{"formula": "O vacancy with added H near the amorphous Al2O3/amorphous In3GaZn2O8 interface", "case": "distance from interface 1 into the amorphous In3GaZn2O8: 1.3 Å", "xc": "HISS", "remark": "one site in one model; a nearby site is lower; a lower state of another sort isn't counted; a lower structure may be missing; the passivant doesn't stay bonded at the defect; includes a wider rearrangement of the stack; not checked against measurements", "E_b(H) at E_F = E_V of a-In3GaZn2O8 (vs. free H atom, E_b > 0 means bound) [eV]": 6.06, "H binding energy with E_F at midgap of a-In3GaZn2O8 (free-atom reference, positive = bound) [eV]": 4.47, "binding energy with respect to atomic H (positive = exothermic binding) at E_F = E_C of amorphous In3GaZn2O8 [eV]": 2.87}
{"formula": "Ge-doped monoclinic Hf0.5Zr0.5O2 (P21/c) with 3.12% of cation sites doped and uncompensated O vacancies on 3.12% of O sites", "case": "no applied stress, one SQS realization with cell contents Zr16Hf15GeO62", "xc": "HSE06", "remark": "not checked against measurements", "minimum pseudocubic lattice parameter [angstrom]": 5.138, "intermediate axis length of the pseudocubic unit cell [angstrom]": 5.176, "longest pseudocubic lattice constant [angstrom]": 5.325}
{"formula": "gaseous SF5Br", "case": "name: bromopentafluorosulfur", "xc": "PBE0-D3(BJ)//ωB97X-D3(BJ)", "remark": "not checked against measurements", "first vertical ionization energy [eV]": 11.55, "E(neutral) − E(anion) with both at the neutral equilibrium geometry [eV]": 1.37, "EA_ad [eV]": 2.98, "anion VDE [eV]": 4.34}
{"formula": "aqueous process yielding P(O)(OH)2(OGeCl(OH)2) + GeH3(OH) from H3PO4 + GeCl(OH)2(OGeH3)", "case": "1 M undissociated species in pure water, implicit solvent only", "xc": "ωB97M-V/C-PCM//B3LYP-D4", "remark": "checked against only a few measurements", "Gibbs free energy of reaction at 25 °C [kJ/mol]": 14.6}
{"formula": "3R-MoS2", "sg": "R3m", "case": "point defect Mg_{i}", "xc": "DD-RSH-CAM", "shortest Mg–S bond length, q = +1 [angstrom]": 2.46, "shortest Mg–S bond length, q = 0 [angstrom]": 2.45}
{"formula": "CoSi", "sg": "P2_13", "case": "randomly distributed H interstitials, N_defects/N_sites = 12.0/100", "xc": "PBEsol", "typical nearest-neighbour H–H separation [angstrom]": 2.88, "typical shortest H–Co distance for each H atom [angstrom]": 1.65, "typical shortest H–Si distance for each H atom [angstrom]": 2.07, "typical nearest-neighbour Co–Co separation [angstrom]": 2.71, "typical shortest Co–Si distance for each Co atom [angstrom]": 2.31, "typical nearest-neighbour Si–Si separation [angstrom]": 2.66}
{"formula": "am-InGaZnO4", "case": "In atom (bonded to 6 O at 2.02 to 2.38 Å), quenched structure 6, no defects", "xc": "HSE06 on r2SCAN geometries", "remark": "such values missed their lab check, which had only other elements; a learned potential made the glass", "¹¹⁵In quadrupole coupling C_Q (eQV_zz/h) [MHz]": -328}
{"formula": "the gas-phase reaction TaMe5 + H2O → TaMe4(OH) + CH4", "xc": "ωB97M-V//PBE0-D3(BJ)", "remark": "not checked against measurements; the barrier from the reactants' complex may be much higher", "one-step enthalpic barrier at 298 K, measured from the isolated reactants [kJ/mol]": 6.9, "ΔG^‡ at 298 K, 1 bar for one step, referenced to isolated reactants [kJ/mol]": 55, "ΔG^‡ at 500 K, 1 bar for one step, referenced to isolated reactants [kJ/mol]": 86, "ΔG^‡ at 700 K, 1 bar for one step, referenced to isolated reactants [kJ/mol]": 117}
{"formula": "a-SiO2 slab with 4.1 surface OH per nm²", "case": "reaction O-H* + MoO2Cl2 → O-MoO2Cl* + HCl at a full inhibitor layer of (diethylamino)trimethylsilane (bound by SiMe3(NEt2) + H* → SiC3H9* + C4H11N; 2.8 per nm²), supercell area of 1.45 nm²", "xc": "optB88-vdW//r2SCAN+rVV10", "remark": "not checked against measurements; one patch of a glass that a learned potential made; the slab has a lower form", "energy of the transition state with respect to the separated reactants [eV]": 0.71, "activation barrier relative to the adsorbed state [eV]": 1.32, "reaction energy from the separated reactants to the adsorbed products [eV]": 0.05, "reaction energy to the fully separated products, referenced to the separated reactants [eV]": 0.28}
{"formula": "polar orthorhombic (Pca21) ZrO2 with Y on 12.5% of the cation sites and compensating vacancies on 3.12% of the O sites", "case": "(111) film at +2% biaxial strain, one quasi-random Zr28Y4O62 cell, single domain, axis 1 the long one and 3 along the polarization as counted from fluorite", "xc": "PBEsol", "remark": "not checked against measurements; the polar phase is strongly distorted; a more distorted form of the stress-free polar phase is lower", "elastic constant C11 [GPa]": 269, "elastic constant C22 [GPa]": 332, "elastic constant C33 [GPa]": 346, "elastic constant C23 [GPa]": 112, "elastic constant C13 [GPa]": 84, "elastic constant C12 [GPa]": 103}
{"formula": "ZnEt2 adsorbed on a free monolayer of h-BN", "case": "0.74 intact molecules per nm²", "xc": "r2SCAN+rVV10", "nearest nonbonded approach of adsorbate Zn to surface N [angstrom]": 3.33}
{"formula": "amorphous multicomponent oxide with In, Ga and Zn cations in a mole ratio of 2:1:1", "case": "Ga atom (bonded to 4 O at 1.80 to 1.93 Å) (the higher in coupling of 2 such), quenched structure 5, no defects", "xc": "HSE06 on r2SCAN geometries", "remark": "such values missed their lab check; a learned potential made the glass", "⁷¹Ga C_Q [MHz]": 23.7}
{"formula": "the reaction CHOH* → COH* + H* on Rh(111)", "xc": "optB88-vdW//rev-vdW-DF2", "remark": "not checked against measurements", "reaction energy with each species adsorbed separately [eV]": -0.78}
{"formula": "diamond cubic Si", "sg": "Fd-3m", "case": "Pd on Si's site next to interstitial H, charge -1, atom: Si with 3 Si at 2.32 to 2.35 Å and 1 Pd at 2.37 Å, 2.1 Å from the defect", "xc": "HSE06 ΔSCF on r2SCAN geometries", "remark": "such values missed their lab check; the ground state's spin is unsure; one k-point can split like atoms by about 0.3 eV; the frozen core may make Si's shifts 10 to 20% too large", "Si 2p BE shift vs. pristine crystal [eV]": -0.78}
{"formula": "CH3NH* → CH3* + NH* on Si-terminated IrSi(011) (b < a < c)", "xc": "r2SCAN+rVV10//rev-vdW-DF2", "remark": "not checked against measurements", "reaction energy with each species adsorbed separately [eV]": 0.16}
{"formula": "3C-SiC", "sg": "F-43m", "case": "point defect W_{Si}, global-minimum configuration found for each charge state", "xc": "HSE06", "remark": "not checked against measurements", "isotropic elastic dipole in charge state 0 (positive for lattice expansion) [eV]": 11.5}